Simulation summary

crystal & space group & system & theory & remark & result \\
\hline
clean Ru(0001) surface & - & reaction Hf(OtBu)4 → Hf(OtBu)3* + OtBu* (Hf(OtBu)4 = tetrakis(tert-butoxo)hafnium) at a full inhibitor layer of (dimethylamino)trimethylsilane (bound by SiMe3(NMe2) → SiC5H14N* + ½ H2; 1.9 per nm²), less one molecule per cell,, cell footprint 1.57 nm² & rev-vdW-DF2//r2SCAN+rVV10 & not checked against measurements & reaction energy (from the separated reactants to the adsorbed products) 0.20 eV \\
Ag & Fm-3m & free-standing 0.44 nm thick (110) film, 3 atomic layers & PBEsol + non-self-consistent spin-orbit coupling on rescaled r2SCAN geometries & - & density of states at the Fermi level 0.299 states/(eV atom) \\
C2H6 adsorbed on Mo(321) & - & - & RPBE//rev-vdW-DF2 & the same calculation in rev-vdW-DF2 missed its lab check & adsorption energy (negative if bound) 0.14 eV; formation energy (against CH4(g) and H2(g)) 0.97 eV \\
Ruddlesden-Popper Sr4Ti3O10 & - & (001) film at +1% biaxial strain, space group Fmm2, the ideal Ruddlesden-Popper cell's axes a ≤ b & GGA-PBEsol & the same calculation in r2SCAN+rVV10 missed its lab check; functionals disagree on whether it's polar; the cell is polar, so this may be a frozen ferroelectric's response; its symmetry isn't settled; r2SCAN+rVV10 missed a lab check of how strain shifts anatase's soft mode & soft-mode frequency along a 67 cm-1; soft-mode frequency along b 67 cm-1; soft-mode frequency along c 171 cm-1; soft-mode share of the ionic permittivity along a 0.39; soft-mode share of the ionic permittivity along b 0.39; soft-mode share of the ionic permittivity along c 0.30 \\
amorphous SiO$_2$ with 4.1 OH per 100 Å² of surface & - & reaction [C2F3O2]* + Hf(NMe2)4 → NMe2* + [C2F3O2]Hf(NMe2)3 (Hf(NMe2)4 = tetrakis(dimethylamido)hafnium) at a full inhibitor layer of CF3COOH (bound by CF3COOH + OH* → C2O2F3* + H2O; 3.4 per nm²), less one molecule per cell,, cell footprint 1.45 nm² & optB88-vdW//r2SCAN+rVV10 & not checked against measurements; one patch of a glass that a learned potential made; the separated products may be too high; the slab has a lower form & reaction energy (from the separated reactants to the separated products) -0.81 eV \\
tetragonal barium titanate & P4mm & arsenic dopant on a titanium site & r²SCAN & the perfect host is probably unstable at 0 K & Bader charge of the As atom (defect charge +1) 2.78 e; Bader charge of the As atom (defect charge -1) 1.80 e \\
SrHfO$_3$ in its perovskite form & - & biaxially strained (110) film, ε = -2%, Pnma structure, a$_{pc}$ ≤ b$_{pc}$, single domain, clamped (constant strain), T = 0 K & r2SCAN+rVV10 with PBEsol's Born charges and ε∞ & not checked against measurements & lowest principal static permittivity 21.3; middle principal static permittivity 22.1; highest principal static permittivity 28.0 \\
tungsten disilicide & I4/mmm & C11b structure, (001)[110] shear, all other stress components relaxed & r²SCAN & - & distance between the Si-Si neighbours that the load stretches most (at 17.5% shear strain) 2.901 Å; distance between the Si-Si neighbours that the load stretches most (at 21% shear strain) 2.961 Å; distance between the Si-Si neighbours that the load stretches most (at 24.5% shear strain) 3.024 Å; distance between the Si-Si neighbours that the load stretches most (at 28% shear strain) 3.109 Å; distance between the Si-Si neighbours that the load stretches most (at 29.8% shear strain) 3.139 Å \\
an isolated pair of neutral In and Ta atoms & - & lowest electronic state found, spin-unrestricted & scalar-relativistic ωB97M-V & unlike r2SCAN's & net number of unpaired spins (2.2 Å apart) 4; net number of unpaired spins (2.4 Å apart) 4 \\
polar orthorhombic (Pca21) ZrO$_2$ with Be on 6.25% of the cation sites and compensating vacancies on 3.12% of the O sites & - & zero external stress, one Zr$_{30}$Be$_2$O$_{62}$ SQS supercell, one domain, index 1 for the long axis and 3 for the polar axis, pointing along P relative to fluorite & GGA-PBEsol & not checked against measurements & elastic constant C44 67 GPa; elastic constant C55 69 GPa; elastic constant C66 98 GPa \\
the reaction CH3* → CH2* + H* on Al/Co-terminated CoAl(110) & - & - & rev-vdW-DF2 & not checked against measurements & reaction energy (each species adsorbed separately) -0.11 eV \\
D022 NbPd$_3$ & - & single-crystalline, (001) top surface, in-plane current with I ⟂ [100], specularity parameter p = 0 at all surfaces & r2SCAN + a Boltzmann size-effect model & not checked against measurements; its bulk resistivity comes from a calculation that missed its lab check & thin-film resistivity at 295 K (5 nm thick) 21.7 μΩ cm; thin-film resistivity at 295 K (10 nm thick) 16.8 μΩ cm; thin-film resistivity at 295 K (20 nm thick) 14.0 μΩ cm \\
reaction SiBr* + H* → HBr* + Si* on Si/Ti-terminated C54-TiSi2(131) (axes a < b < c) & - & - & RPBE//rev-vdW-DF2 & a lower minimum lies just before the saddle; the saddle is mainly another motion than the bond's breaking; the top lies below the separated reactants or products & activation barrier from the separately adsorbed reactants 0.22 eV \\
amorphous indium-zinc oxide (2:1 In:Zn) & - & O atom (bonded to 4 In; 3.89 Å from the defect) at an O vacancy (charge 0; the missing O was bonded to 3 In; nearest metals In at 1.7 Å, In at 1.8 Å, In at 2.8 Å, In at 3.3 Å and In at 3.7 Å) & r²SCAN & such values missed their lab check; a learned potential made the glass & quadrupole coupling C_Q of ¹⁷O -3.06 MHz; field-gradient asymmetry η 0.41 \\
aluminum & Fm$\bar{3}$m & iodine substitutional & RPBE + defect scattering theory & - & residual resistivity in the dilute limit 3.17 μΩ cm per at.% \\
surface reaction SiH$_3$I_ads → SiH$_2$I_ads + H_ads on CoSi(100), Co/Si termination & - & - & optB88-vdW//rev-vdW-DF2 & not checked against measurements & reaction energy (each species adsorbed separately) -0.10 eV \\
substitutional Re on the W site in freestanding 2H-WSe$_2$ monolayer & - & - & HSE & such sites, shapes and spins missed their lab check & net spin moment (charge +1) 0.0 μB; distance from the Re atom to its nearest neighbour, Se (charge +1) 2.50 Å; Bader charge of the Re atom (charge +1) 0.65 e; net spin moment (charge 0) 1 μB; distance from the Re atom to its nearest neighbour, Se (charge 0) 2.47 Å; Bader charge of the Re atom (charge 0) 0.69 e \\
dissociation of adsorbed P2 into 2 adsorbed P atoms on Ir(211) & - & - & optB88-vdW//rev-vdW-DF2 & the same calculation in rev-vdW-DF2 missed its lab check; a pose with a barely broken bond is lower & activation barrier from the adsorbed reactant 0.00 eV \\
amorphous Al$_2$O$_3$ with 7.2 OH per 100 Å² of surface & - & reaction C6H13S* + H* → HexSH at a full inhibitor layer of hexanethiol (bound by HexSH + OH* → C6H13S* + H2O; 4.5 per nm²), cell footprint 1.11 nm² & transition-state theory on HSE06-D3(BJ)//r2SCAN+rVV10 & r2SCAN+rVV10 missed its lab check on layers' densities and losses; one patch of a glass that a learned potential made; the slab has a lower form & log10 of the net rate per site in s⁻¹, ignoring competing reactions (150 °C) 1.1; log10 of the net rate per site in s⁻¹, ignoring competing reactions (250 °C) 4.0; log10 of the net rate per site in s⁻¹, ignoring competing reactions (350 °C) 5.6; log10 of the net rate per site in s⁻¹, ignoring competing reactions (450 °C) 6.7 \\
an isolated pair of neutral Ga and Zr atoms & - & lowest electronic state found, relative to the separate atoms & scalar-relativistic CCSD(T) & not checked against measurements & interaction energy (2 Å apart) 1.054 eV; interaction energy (2.2 Å apart) -0.384 eV; interaction energy (2.4 Å apart) -1.166 eV \\
gas-phase dissociative ionization e⁻ + TiCl3(NHMe) → TiCl3⁺ + NHMe + 2 e⁻ & - & - & PBE0-D3(BJ)//ωB97X-D3(BJ) & not checked against measurements & thermochemical threshold energy at 0 K 12.11 eV \\
thermal ALD of MoSi2 on Si-terminated tetragonal MoSi2(112) from MoCl4, then Si2H6 & - & doses: 10 Pa for 2 s then 100 Pa for 10 s, with 5 s purges & a mean-field microkinetic model on r2SCAN+rVV10//rev-vdW-DF2 (worse than guessing on published processes) & this model missed its lab check; some by-products' volatility is assumed; saturation is unsure, as dense layers rebuild the surface; self-limited growth; the amount may depend on the film's assumed reach & net Mo growth per cycle (400 °C) 8.3 atoms/nm²; net Si growth per cycle (400 °C) 16 atoms/nm² \\
HfNi$_2$Si$_2$ & I4/mmm & - & GGA-PBEsol & not checked against measurements & Fermi surface area summed over both spins 31.8 Å⁻²; mean Fermi velocity 5.71 ×10⁵ m/s; density of states at the Fermi level 0.492 states/(eV atom) \\
amorphous indium-gallium oxide (2:1 In:Ga) & - & O atom (bonded to 1 In and 2 Ga at 1.81 to 2.19 Å), pristine, quenched model 1 & r2SCAN with semicore states & such values missed their lab check; a learned potential made the glass; the sign means little, as η is near 1 & quadrupole coupling C_Q of ¹⁷O -3.85 MHz \\
amorphous indium gallium zinc oxide with an atomic ratio of In:Ga:Zn = 10:1:1 & - & O atom (bonded to 4 In at 2.09 to 2.30 Å), pristine, quenched model 3 & r2SCAN with semicore states & such values missed their lab check; a learned potential made the glass & quadrupole coupling C_Q of ¹⁷O -2.79 MHz \\
polar orthorhombic (Pca21) ZrO$_2$ with Er on 6.25% of the cation sites and compensating vacancies on 1.56% of the O sites & - & zero pressure, one Zr$_{30}$Er$_2$O$_{63}$ SQS & HSE & not checked against measurements & Hill bulk modulus 203 GPa; Hill shear modulus 99 GPa \\
Nb-site W at the (11$\bar{2}$0) 180° domain boundary in R3c LiNbO$_3$ & - & Y wall, defect charge +1, fractional position (0, 0, 0) in the non-polar parent's rhombohedral cell, areal density one defect per 82 Å² & r2SCAN+rVV10 & not checked against measurements; uncorrected for its images' field, which can attract the wall & barrier for the wall to step through the defect (easier direction) 0.235 eV; barrier for the wall to step through the defect (harder direction) 0.236 eV; highest overall climb for the wall to pass the defect (easier direction) 0.236 eV; highest overall climb for the wall to pass the defect (harder direction) 0.236 eV \\
amorphous indium gallium zinc oxide with an atomic ratio of In:Ga:Zn = 2:1:2 & - & O atom (bonded to 2 In, 1 Ga and 1 Zn; 2.27 Å from the defect) at interstitial H (charge +1; as a hydroxyl; nearest metals Ga at 2.3 Å, Zn at 2.4 Å, Ga at 2.5 Å, Ga at 2.9 Å and In at 3.3 Å) & r²SCAN & such values missed their lab check; a learned potential made the glass; includes a lasting rearrangement of the glass & quadrupole coupling C_Q of ¹⁷O -2.35 MHz; field-gradient asymmetry η 0.41 \\
amorphous gallium-zinc oxide (1:1 Ga:Zn) & - & O vacancy holding one H (charge 0; as H on metal; the missing O was bonded to 1 Ga and 2 Zn; nearest metals Zn at 1.5 Å, Zn at 2.1 Å, Ga at 2.7 Å, Ga at 3.0 Å and Ga at 3.4 Å) & r²SCAN & not checked against measurements; a learned potential made the glass; this form is never the stable one in HSE06 & standard deviation of the whole ESR pattern from In, Ga and H hyperfine splittings 66.5 mT; standard deviation of the whole ESR pattern from In, Ga and H hyperfine splittings (without the nucleus that adds most) 3.3 mT; participation ratio of the spin (as a share of a cell of about 160 atoms) 0.041 \\
Th at the coincidence-site-lattice interface Ir(111)/bcc Ta(110) & - & solute coverage 1 atom per 0.77 nm², 6:5 coincidence cell, 19.5° rotation, Ta strained 0.8% and -1.3% & RPBE & not checked against measurements; an idealized interface, with no sites tried inside the Ta & segregation energy from a substitutional site in bulk Ir (negative if bound) (most stable site) -0.64 eV \\
Ge-N cleavage by F⁻(aq) in Ge(OH)$_3$-NH$_2$ (oxidized Ge nitride surface, cluster model) & - & 3 extra explicit H2O, [etchant] = 1 M, associative pathway & PBE0-D3(BJ)/SMD//B3LYP-D4 & this method missed its lab check & Gibbs energy barrier at 25 °C (largest rise from the reactants or any minimum reached first) 37.2 kJ/mol; log10 of the Eyring rate per bond in s⁻¹ (25 °C, 1 mol/L of etchant) 6.3 \\
O-deficient, Sc-doped monoclinic Hf$_{0.5}$Zr$_{0.5}$O$_2$ (P21/c), 6.25% of cation sites holding Sc and 1.56% of O sites empty for charge neutrality & - & epitaxial constraint: polar phase (111), biaxial strain -2%, orientation of lowest energy for this phase, 1 SQS, Hf$_{15}$Zr$_{15}$Sc$_2$O$_{63}$ & r2SCAN+rVV10 & the monoclinic phase is strongly distorted & effective coordination number of O 3.3; mean bond length of O 2.122 Å \\